Computed values

HSE06 on r2SCAN geometries predicts that a Ga atom (bonded to 4 O; 3.18 Å from the defect) at an O vacancy holding two H (charge +2; as one H on metal and a hydroxyl; the missing O was bonded to 2 In, 1 Ga and 1 Zn; nearest metals Ga at 1.9 Å, In at 2.2 Å, In at 2.6 Å, Zn at 2.6 Å and Zn at 3.5 Å) in low-density a-InGaZnO4 (ρ = 4.75 g/cm³) (remark: such values missed their lab check; a learned potential made the glass) has a ⁷¹Ga QCC (C_Q) of -16.7 MHz.